Simulation summary

compound	symmetry	case	theory	result
Fe4P4Ta3V	Pm	-	DFT-PBEsol	density of states N(E) averaged over approximately E_F ± 0.4 eV 0.557 states/eV per atom; alloy formation enthalpy from the Pnma parent compounds VFeP and TaFeP 4.263 meV per atom
β-W-type InNb3	-	Au_{Nb} center, 1 in 24	v2-sregTM	density of states N(E) averaged over approximately E_F ± 0.4 eV 1.076 states/eV per atom
Pd6Cu3AgSb2	Cm	-	DFT-HSE06	density of states N(E) averaged over approximately E_F ± 0.4 eV 0.284 states/eV per atom
As2Ni4Sc	P4_2/mnm	-	DFT-HSE06	density of states N(E) averaged over approximately E_F ± 0.4 eV 0.485 states/eV per atom
InMg8	I4/mmm	-	r2SCAN+SOC	density of states N(E) averaged over approximately E_F ± 0.4 eV 0.369 states/eV per atom
orthorhombic PtSi	Pnma	-	rev-vdW-DF2	density of states N(E) averaged over approximately E_F ± 0.4 eV 0.255 states/eV per atom
Al8Mo2Ti	Cm	Zr_{Ti} center, 1 in 5	TM	density of states N(E) averaged over approximately E_F ± 0.4 eV 0.435 states/eV per atom
C15 NdPt2	-	-	DFT-HSE06	density of states N(E) averaged over approximately E_F ± 0.4 eV 1.246 states/eV per atom; spin polarization P close to the Fermi level 63.78 %; maximum local spin moment 3.656 μB
TaNb7As2P6	Cm	neutral As vacancy (next to 6 Nb), 32-atom cell	DFT-PBEsol	density of states N(E) averaged over approximately E_F ± 0.4 eV 0.373 states/eV per atom
Y4Bi2AsTe	P2/m	-	EV93	density of states N(E) averaged over approximately E_F ± 0.4 eV 0.318 states/eV per atom
Ca2CuO3 (dicalcium cuprate)	Immm	Bi_{Cu} center, 20% Bi	mBEEF	density of states N(E) averaged over approximately E_F ± 0.4 eV 0.159 states/eV per atom
Y5Sc3	P4mm	neutral Sc interstitial, 32-atom cell	HSEsol	density of states N(E) averaged over approximately E_F ± 0.4 eV 1.285 states/eV per atom
CrGaTa6	Pm-3	-	DFT-HSE06	density of states N(E) averaged over approximately E_F ± 0.4 eV 0.551 states/eV per atom; spin polarization P close to the Fermi level -26.26 %; maximum local spin moment 3.163 μB
Zr3Nb2CN4	Cm	Hf substituting for Nb (next to 3 C and 3 N), 1 in 6	r2SCAN+SOC	density of states N(E) averaged over approximately E_F ± 0.4 eV 0.340 states/eV per atom
PdNi5PtGe4	P3m1	neutral Pt-on-Ge antisite (7-fold site), 33-atom cell	BEEF-vdW	density of states N(E) averaged over approximately E_F ± 0.4 eV 0.611 states/eV per atom
Al8Hf3Sc	P3m1	N_{i}^× center, 36-atom cell	DFT-r2SCAN	density of states N(E) averaged over approximately E_F ± 0.4 eV 0.349 states/eV per atom